Cr$_{3}$MnCs$_{2}$F$_{12}$ [R-3m] by r²SCAN+U -> calculated electronic band gap 0.00 eV